Within HISS, interstitial O near the interface of amorphous Al2O3 on amorphous InGaZn4O7 (0.6 Å into the amorphous InGaZn4O7 from interface 2, bonded to 1 In + 1 O + 1 Zn at charge 0, bonded to 1 Al + 2 In + 1 Zn at charge -2) (remark: one site in one model; shallow levels aren't counted) is found to have a lowest-formation-energy charge state with the Fermi level at the valence band edge of amorphous InGaZn4O7 of 0.00 e and an equilibrium charge state at EF = EC in a-InGaZn4O7 of -2 e.
Within HISS, O_i point defect near the interface of a-HfO2 on a-InGaZn4O7 (site 7.1 Å into a-InGaZn4O7 as measured from interface 1, bonding partners 1 In + 1 O + 1 Zn and 1 Ga + 1 In + 1 Zn in charge states 0 and -2, respectively) (remark: one site in one model; shallow levels aren't counted; the defect moves or rebonds away from this site) is found to have a lowest-formation-energy charge state with the Fermi level at the valence band edge of amorphous InGaZn4O7 of 0.00 e and an equilibrium charge state at EF = EC in a-InGaZn4O7 of -2 e.